Compound  Case  Theory  Remark  Result
a-InGaZnO4 obtained at a quenching rate of 3 K ps⁻¹  Zn atom (bonded to 4 O; 3.35 Å from the defect) at an O vacancy holding one H (charge -1; as H on metal; the missing O was bonded to 1 In, 1 Ga and 2 Zn; nearest metals Zn at 1.3 Å, Ga at 1.9 Å, Zn at 1.9 Å, In at 2.6 Å and Ga at 3.2 Å)  LAK on r2SCAN geometries  such values missed their lab check; a learned potential made the glass; it may ionize in a larger cell; metals trap two of the electrons, and in HSE06 such forms are almost never as stable as charge +1  ⁶⁷Zn quadrupole coupling C_Q (eQV_zz/h) 25.8 MHz
amorphous Ga-Zn oxide (Ga:Zn = 1:5)  Zn atom (bonded to 3 O at 1.81 to 2.04 Å), defect-free, quenched sample 7  r2SCAN with semicore states  such values missed their lab check; a learned potential made the glass  ⁶⁷Zn quadrupole coupling C_Q (eQV_zz/h) 50.8 MHz
amorphous mixed oxide of indium, gallium and zinc in the atomic proportions 5:1:6  Zn atom (neighbours O at 1.95, 2.01, 2.08, 2.09 and 2.33 Å; nearest metal Zn at 2.83 Å; 3.82 Å from the defect) at interstitial H (charge +1; as a hydroxyl; nearest metals In at 2.6 Å, Zn at 2.7 Å, In at 2.8 Å, In at 2.8 Å and Ga at 2.9 Å)  HSE06 on r2SCAN geometries  such values missed their lab check; a learned potential made the glass  ⁶⁷Zn quadrupole coupling C_Q (eQV_zz/h) 30.8 MHz; η_Q 0.54
a-InZnO (In:Zn = 1:1)  Zn atom (bonded to 4 O; 3.91 Å from the defect) at an O vacancy (charge 0; the missing O was bonded to 1 In and 2 Zn; nearest metals Zn at 1.4 Å, Zn at 1.7 Å, In at 1.9 Å, Zn at 3.4 Å and Zn at 3.5 Å)  HSE06 on r2SCAN geometries  such values missed their lab check; a learned potential made the glass  ⁶⁷Zn quadrupole coupling C_Q (eQV_zz/h) 23.2 MHz
amorphous mixed oxide of indium, gallium and zinc in the atomic proportions 2:1:3  Zn atom (bonded to 4 O; 3.82 Å from the defect) at an O vacancy (charge 0; the missing O was bonded to 2 In and 1 Zn; nearest metals Zn at 1.3 Å, In at 2.1 Å, In at 2.2 Å, Ga at 2.9 Å and Ga at 3.0 Å)  HSE06 on r2SCAN geometries  such values missed their lab check; a learned potential made the glass  ⁶⁷Zn quadrupole coupling C_Q (eQV_zz/h) 21.0 MHz
amorphous Ga-Zn oxide (Ga:Zn = 1:2)  Zn atom (bonded to 4 O; 3.79 Å from the defect) at an O vacancy holding two H (charge +2; as one H on metal and a hydroxyl; the missing O was bonded to 2 Ga and 1 Zn; nearest metals Ga at 1.9 Å, Ga at 1.9 Å, Ga at 2.9 Å, Zn at 3.0 Å and Zn at 3.3 Å)  DFT-r2SCAN  such values missed their lab check; a learned potential made the glass; the sign means little, as η is near 1  ⁶⁷Zn quadrupole coupling C_Q (eQV_zz/h) -16.1 MHz; η_Q 0.92
a-InZnO (In:Zn = 1:5)  Zn atom (bonded to 3 O; to 4 O without the defect; 3.87 Å from the defect) at an O vacancy (charge +2; the missing O was bonded to 1 In and 3 Zn; nearest metals Zn at 2.0 Å, Zn at 2.2 Å, Zn at 2.5 Å, In at 2.6 Å and In at 3.3 Å)  HSE06 on r2SCAN geometries  such values missed their lab check; a learned potential made the glass  ⁶⁷Zn quadrupole coupling C_Q (eQV_zz/h) 56.2 MHz
a-InZnO (In:Zn = 2:1)  Zn atom (bonded to 4 O; 3.61 Å from the defect) at an O vacancy with one H 3.7 Å away (charge -1; as H on metal; the missing O was bonded to 1 In and 2 Zn; the metals nearest to the vacant site are Zn at 1.7 Å, In at 1.8 Å, Zn at 1.8 Å, Zn at 3.0 Å and In at 3.4 Å)  DFT-r2SCAN  such values missed their lab check; a learned potential made the glass; it may ionize in a larger cell; metals trap two of the electrons, and in HSE06 such forms are almost never as stable as charge +1  ⁶⁷Zn quadrupole coupling C_Q (eQV_zz/h) 13.8 MHz; η_Q 0.60
amorphous In-Zn oxide (In:Zn = 1:3)  Zn atom (neighbours O at 1.95, 1.95, 2.00 and 2.10 Å; nearest metal Zn at 2.86 Å; 2.65 Å from the defect) at an O vacancy (charge +2; the missing O was bonded to 2 In and 1 Zn; nearest metals In at 2.4 Å, In at 2.4 Å, Zn at 2.7 Å, Zn at 3.0 Å and Zn at 3.4 Å)  LAK on r2SCAN geometries  such values missed their lab check; a learned potential made the glass  ⁶⁷Zn quadrupole coupling C_Q (eQV_zz/h) 19.9 MHz; η_Q 0.81
a-InZnO (In:Zn = 1:2)  Zn atom (bonded to 4 O at 1.95 to 2.03 Å), melt-quench model no. 5, without defects  r2SCAN with semicore states  such values missed their lab check; a learned potential made the glass  ⁶⁷Zn quadrupole coupling C_Q (eQV_zz/h) 24.6 MHz
amorphous mixed oxide of indium, gallium and zinc in the atomic proportions 1:3:6  Zn atom (bonded to 4 O; 2.99 Å from the defect) at an O vacancy holding two H (charge 0; as two H on metals; the missing O was bonded to 4 Zn; nearest metals Zn at 1.8 Å, Zn at 2.1 Å, Zn at 2.4 Å, Zn at 2.8 Å and Ga at 3.4 Å)  HSE06 on r2SCAN geometries  such values missed their lab check; a learned potential made the glass  ⁶⁷Zn quadrupole coupling C_Q (eQV_zz/h) 19.4 MHz
a-GaZnO (Ga:Zn = 1:1)  Zn atom (with a share of the trapped electrons; neighbours O at 1.96, 2.10 and 2.13 Å; nearest metal Ga at 2.59 Å; 1.66 Å from the defect) at an O vacancy (charge 0; the missing O was bonded to 2 Ga and 1 Zn; nearest metals Ga at 1.6 Å, Zn at 1.7 Å, Ga at 2.8 Å, Zn at 3.0 Å and Ga at 3.2 Å)  HSE06 on r2SCAN geometries  such values missed their lab check; a learned potential made the glass  ⁶⁷Zn quadrupole coupling C_Q (eQV_zz/h) 29.7 MHz; η_Q 0.89